First-principles data

r²SCAN, from the optical spectrum gives UIr₂B₂C (space group I4/mmm) (wavelength: 633, thickness: 10) an ωp,intra of 3.79 eV.
r²SCAN+rVV10 gives WOF₂ (space group C2/m) a ΔHf of -2.36 eV per atom.